Computed values

Compound & Case & Functional & Remark & Result \\
\hline
Ir(111) (clean) & band of the bend of CH bonded to two C and Pt (mixed with the bend of CH bonded to two C and Ir; the 3rd highest in wavenumber of 4 such; 2 modes per cell) at the reacting site after the step Pt(MeCp)Me3 → Pt(MeCp)Me2* + Me*, A_cell = 1.0 nm² & DFT (PBEsol) & such values missed their lab check in r2SCAN+rVV10; other bonds also changed, which the equation doesn't show; the product may have lower forms & ω_harm (intensity-weighted mean) 890 cm^-1 \\
vacant Si site near the interface of SiO2 on 4H-SiC(11-20) & 4H-SiC side of interface 1, depth 3.8 Å, site with 4 C neighbors & DFT (r2SCAN) & one site in one model; the same calculation in HSE06 missed its lab check & effective electron correlation energy, U_eff, of the defect in charge state -2 0.50 eV; effective electron correlation energy, U_eff, of the defect in charge state -3 0.51 eV \\